First-principles data

The (010) face of orthorhombic GaCu2Ni3 in Cmmm (10.9 Å film) was studied in HSE06, where its calculated band gap equals 0.0 eV. hexagonal ordered Zn0.25Hg0.75S in P63mc was studied in r2SCAN, where its hole mass (harmonic mean over directions) equals 0.157 m_e and its energy of mixing from ZnS and HgS in the P63mc structure equals 8.59 meV/atom. The (010) face of monoclinic Hg3SSe2 in Cc (19.3 Å film) was studied in LDA, where its ionization potential equals 5.4 eV. The (010) face of monoclinic VCsCl6 in C2/m (13.8 Å film) was studied in r2SCAN, where its surface energy equals 0.1 J/m2.